MgI2 (R-3m), sheet, 1 layer by optB86b-vdW → electron affinity 2.8 eV
(0 0 1) ordered Cs0.5Li0.5I surface (P4/nmm, tetragonal), 10.5 Å film by HISS → electron affinity 1.3 eV
Co2Cu5 (I4/mmm, tetragonal) by vdW-DF-cx (remark: doubtful: it includes the strain energy of another functional's geometry) → formation energy 0.1 eV per atom
Sr2Pd2In3 (C2/m, monoclinic) by vdW-DF2 → density of states within about 0.4 eV of the Fermi level 0.527 states/eV per atom
(1 1 0) VIr2Zn surface (P4/mmm, tetragonal), 7.9 Å film by GGA-PBEsol → work function 5.0 eV
YAgAl (P-6m2), neutral Y vacancy (site 1 of 2), 36-atom cell by AM05 (remark: doubtful: a label or description may not fit the structure that was computed) → density of states within about 0.4 eV of the Fermi level 0.641 states/eV per atom
Bi3InSb2Te9 (Cm, monoclinic), freestanding sheet, 1 layer by rVV10 → cleavage energy 0.4 J/m²
(10-11) MgPd6Ga8 surface (R-3, rhombohedral), 11.8 Å film by MS-PBEl → density of states within about 0.2 eV of the Fermi level 0.293 states/eV per atom
BeHgS2 (Pmn21), (100) surface, 5.5 Å film by LDA (remark: doubtful: it includes the strain energy of another functional's geometry) → surface energy 0.6 J/m²
In2ScAgPd2 (I4mm, tetragonal) by MACE-MPA-0 (machine-learned potential) → shear modulus (Hill average) 26.61 GPa, Young's modulus (Hill average) 72.13 GPa, highest zone-centre vibration of the computed cell 213.7 cm⁻¹, energy of mixing from In2ScPd3 and In2ScAg3 in the P4/mmm structure 6.470 meV/atom, Poisson's ratio (Hill average) 0.356, longitudinal speed of sound in a polycrystal 3.677 km/s
Ta4Nb3C7 (R-3m) by HSE → density of states within about 0.4 eV of the Fermi level 0.269 states/eV per atom
(0 0 1) ZrNbSb surface (I4/mmm, tetragonal), 22.3 Å film by r²SCAN → density of states within about 0.2 eV of the Fermi level 0.643 states/eV per atom
Sr2Ag3InBi4 (C222, orthorhombic), Pd-for-Ag substitution (PdAg) (4-fold site), 1 in 9 by r²SCAN → density of states within about 0.4 eV of the Fermi level 0.280 states/eV per atom
(1 0 0) ZrPt2Si2 surface (P4/nmm, tetragonal), 5.8 Å film by optPBE-vdW → work function 4.8 eV
Al3P2As (P3m1, trigonal), neutral Al antisite on the P site (AlP) (site 1 of 2), 24-atom cell, from the pure elements by SevenNet-l3i5 (machine-learned potential) → formation energy 3.3 eV
ScAgTiS4 (Imma, orthorhombic) by TM (remark: doubtful: it includes the strain energy of another functional's geometry) → formation energy -1.3 eV per atom